First-principles data

According to r2SCAN meta-GGA, SnGe₄Si (space group P3m1) has a length of lattice vector a of 4.087 Å, a c-axis lattice parameter of 10.05 Å, a density of 4.994 g/cm³ and a mean nearest-neighbour distance of 2.462 Å.
At the r2SCAN meta-GGA level, GaAgBaGe₂ (space group I4̄m2) shows a length of lattice vector a of 4.648 Å, a c-axis lattice parameter of 10.61 Å, a density of 6.670 g/cm³ and a mean nearest-neighbour distance of 2.802 Å.
At the r2SCAN meta-GGA level, VNbTa₄N₆ (space group P6̄) shows a length of lattice vector a of 5.165 Å, a c-axis lattice parameter of 5.737 Å, a density of 11.92 g/cm³ and a mean nearest-neighbour distance of 2.065 Å.
At the r2SCAN meta-GGA level, K₂RbP (space group Fm3̄m) shows a length of lattice vector a of 7.987 Å, a density of 2.538 g/cm³ and a mean nearest-neighbour distance of 3.458 Å.
At the r2SCAN meta-GGA level, In₇PAs₆ (space group R3m) (at a pressure of 4 GPa) shows a length of lattice vector a of 4.215 Å, a c-axis lattice parameter of 72.27 Å, a density of 5.752 g/cm³, a mean nearest-neighbour distance of 2.574 Å, a minimum distance from As to its nearest neighbors of 2.586 Å and a longest As–X distance (X = first-shell neighbor) of 2.595 Å.
At the r2SCAN meta-GGA level, HgCu (space group R-3m) shows a length of lattice vector a of 4.503 Å, a c-axis lattice parameter of 5.517 Å, a density of 13.59 g/cm³, a mean nearest-neighbour distance of 2.757 Å and a mean Hg–neighbor distance (8 nearest neighbors) of 2.758 Å.
According to r2SCAN meta-GGA, Ti3Ir2NiZnAl2 (space group Amm2) has a length of lattice vector a of 2.976 Å, a unit-cell parameter b of 12.30 Å, a c-axis lattice parameter of 7.164 Å, a density of 8.944 g/cm³ and a mean nearest-neighbour distance of 2.543 Å.
At the r2SCAN meta-GGA level, Si₃Ge₂Sn (space group I4̄m2) (uniaxially strained by -1.2% along [001]) shows a length of lattice vector a of 4.033 Å, a c-axis lattice parameter of 16.94 Å, a density of 4.198 g/cm³, a mean nearest-neighbour distance of 2.433 Å, a minimum distance from Sn to its nearest neighbors of 2.582 Å and a longest Sn–X distance (X = first-shell neighbor) of 2.582 Å.
At the DFT (PBEsol) level, SrGeF6 (space group R-3) (remark: doubtful) shows a length of lattice vector a of 5.654 Å and a c-axis lattice parameter of 14.57 Å.
According to r2SCAN meta-GGA, Zn₂CuPd (space group Pmmn) has a length of lattice vector a of 4.339 Å, a unit-cell parameter b of 5.432 Å, a c-axis lattice parameter of 4.507 Å, a density of 9.403 g/cm³ and a mean nearest-neighbour distance of 2.615 Å.
At the r2SCAN meta-GGA level, Al₂ZnW (space group I4̄m2) (ε_biax = +1% in the (001) plane) shows a length of lattice vector a of 3.740 Å, a c-axis lattice parameter of 8.416 Å, a density of 8.553 g/cm³, a mean nearest-neighbour distance of 2.645 Å, a minimum distance from W to its nearest neighbors of 2.645 Å and a longest W–X distance (X = first-shell neighbor) of 2.815 Å.
At the r2SCAN meta-GGA level, WGe₂ (space group I4/mmm) shows a length of lattice vector a of 3.323 Å, a c-axis lattice parameter of 8.183 Å, a density of 12.10 g/cm³ and a mean nearest-neighbour distance of 2.671 Å. As measured, it has a = 3.32, c = 8.192 Å (β, C11b MoSi2-type, high-pressure synthesised phase) and a density of 12.1 g/cm³ (MoSi2 type, X-ray density, Ge-rich limit of homogeneity range, X-ray powder diffraction).